InSe(0001) [P6₃/mmc]/RbDyS₂(0001) | r2SCAN+rVV10 | W_sep: 0.241 J/m2 | shortest distance across the interface: 3.70 angstrom | interface dipole barrier: 2.30 eV
NbIr₃(111)/MgPSe₃(0001) | r2SCAN+rVV10 (remark: this method failed a lab check: work of separation) | W_sep: 1.74 J/m2
rhombohedral Al₂O₃(011̄2)/CuGaSe₂(101) | r2SCAN+rVV10 | W_sep: 0.445 J/m2 | shortest distance across the interface: 1.92 angstrom | interface dipole barrier: -0.529 eV
P21/c XeF3(010) on P4mm BaTiO3(100) | r2SCAN+rVV10 | W_sep: 0.960 J/m2 | shortest distance across the interface: 1.82 angstrom | interface dipole barrier: 0.170 eV
ZrOS(110)/LaInO₃(001), fit 2 | r2SCAN+rVV10 | W_sep: 2.02 J/m2 | shortest distance across the interface: 2.01 angstrom | interface dipole barrier: 1.27 eV
LaSe(100)/TiN(100) | r2SCAN+rVV10 | W_sep: 1.19 J/m2 | shortest distance across the interface: 2.65 angstrom | work function of LaSe minus that of TiN: -0.417 eV
Fm-3m Ar(111) on R-3m GeSb2Te4(0001) | r2SCAN+rVV10 | W_sep: 0.121 J/m2 | shortest distance across the interface: 3.94 angstrom | interface dipole barrier: -0.0772 eV
LaRh₂(110)/CuAlSe₂(110) | r2SCAN+rVV10 (remark: this method failed a lab check: work of separation) | W_sep: 1.87 J/m2
Ba₃P₂O₈(0001)/AlInN₂(010) [wurtzite (10-10)] | r2SCAN+rVV10 | W_sep: 0.683 J/m2 | shortest distance across the interface: 2.35 angstrom | interface dipole barrier: -2.20 eV
Hf₂Ge(101)/Rb₂S₃(100) | r2SCAN+rVV10 (remark: this method failed a lab check: work of separation) | W_sep: 2.73 J/m2
I-4 Ni3P(100) on I-42m Cu2HgSiTe4(001) | r2SCAN+rVV10 (remark: this method failed a lab check: work of separation) | W_sep: 1.56 J/m2
F-43m ZnSe(110) on Pnma La2TiO5(001) | r2SCAN+rVV10 | W_sep: 1.13 J/m2 | shortest distance across the interface: 1.92 angstrom | interface dipole barrier: 1.89 eV
Pm-3m KMgF3(100) on Pm-3m KZnF3(100) | r2SCAN+rVV10 | W_sep: 1.41 J/m2 | shortest distance across the interface: 1.96 angstrom | interface dipole barrier: 1.11 eV
Cu(111)/InN(101̄0) | r2SCAN+rVV10 (remark: this method failed a lab check: work of separation) | W_sep: 2.06 J/m2
Hf₃Te₂(001)/Cu(100), fit 3 | r2SCAN+rVV10 | W_sep: 0.970 J/m2 | shortest distance across the interface: 2.57 angstrom | work function of Hf₃Te₂ minus that of Cu: -0.408 eV
Mo(100)/CsH(100), fit 3 | r2SCAN+rVV10 (remark: this method failed a lab check: work of separation) | W_sep: 1.09 J/m2